First-principles data

Zn2CuPt [Pmmn] by r²SCAN → interband imaginary permittivity ε″ at 3 eV 7.6, interband imaginary permittivity ε″ at 5 eV 7.4